MnNi5 (Cmmm) was studied in DFT (LDA), where its net moment equals 0.9 μB/atom.